Computed values

formula & symmetry & system & method & EA [eV] \\
\hline
BaPd$_2$S$_4$ (barium palladium sulfide) & #11 & (001) face, outermost layer a half layer of Ba$_2$S$_2$, subsurface S, from the bulk band edges & HSE06 & 2.58 \\
C$_6$H$_4$Cl$_3$CsN$_2$O$_3$(001) surface & #11 & outermost layer Cl (out of HCl), subsurface Cl, C, C, H (out of HCl) and N, from the bulk band edges & r²SCAN+rVV10 & 2.41 \\
chalcopyrite MgSiAs$_2$(001) surface & - & outermost layer a half layer of As, subsurface MgSi, from the bulk band edges & HSE06 & 3.93 \\
monoclinic Ba$_2$BiTaO$_6$(111) surface & - & outermost layer O, subsurface O and O, from the bulk band edges & r2SCAN & 2.04 \\